DFT results

PBE+U predicts that orthorhombic Cd2CrO4 (space group Pbam, No. 55) has an energy of formation of -1.60 eV/atom. PBE+D3 gives trigonal BaGaGeH (space group P3m1, No. 156) a volume of 21.7 Å³/atom.